Compound & Case & Method & Remark & ⟨dNN⟩ around O [angstrom] & Smallest interatomic separation between O and its nearest neighbors (NN) [angstrom] & Longest bond distance from O to its first coordination shell [angstrom] & Distance of O from the ideal lattice position [angstrom] & Magnetic moment per impurity atom [Bohr magnetons] & Average first-shell distance around the replaced atom in the undoped lattice [angstrom] \\
\hline
crystalline BP (F-43m) containing 6.25 O_P impurities per hundred P sites (2.7×10²¹ cm⁻³) & neutral impurities periodically arranged on sites of 3m symmetry, cell dimensions from r2SCAN for the undoped crystal & r²SCAN & not checked against measurements & 1.911 & 1.659 & 2.666 & 0.44 & 1 & 1.964 \\